Calculated properties

W4TcSiB2 (I4/mcm) / r2SCAN / magnetic moment per atom 0.00 μ_B/atom
cobalt nickel beryllium silicide (CoNiBeSi2) (P3m1) / PBEsol / electrical resistivity due to phonon scattering at room temperature along the least resistive direction 6.32 μΩ-cm / electrical resistivity anisotropy ratio (max/min) 1.54 / resistivity due to phonon scattering at 77 K, calculated with Ziman's formula 0.49 μΩ-cm / phonon-limited temperature coefficient of resistivity α (300 K) 0.438 % per K / Drude relaxation time at room temperature 28.4 fs / PBEsol plasma energy 4.91 eV
sodium calcium antimonide (Na4CaSb2) (R-3m) / r2SCAN+rVV10 / minimum optical vibrational frequency 65 cm^-1 / maximum zone-center phonon frequency with LO-TO splitting 230 cm^-1 / frequency ω for in-phase motion of calcium and its periodic copies 139 cm^-1
aluminum tantalum oxide (AlTaO4) (P2/c), window: 700 1400 / PBEsol / frequency of the most intense Raman mode in the 700–1400 cm⁻¹ range 842 cm^-1 / differential Raman cross-section per unit volume of the most intense peak between 700 and 1400 cm⁻¹ 247.5 10⁻⁹ per cm and steradian / total Raman efficiency S_tot in the 700–1400 cm⁻¹ window without LO lines 249.7 10⁻⁹ per cm and steradian / integrated intensity of the strongest Raman peak between 700 and 1400 cm⁻¹ relative to the total above 50 cm⁻¹ (LO modes excluded) 30 % / maximum zone-center phonon frequency without the nonanalytic correction 842 cm^-1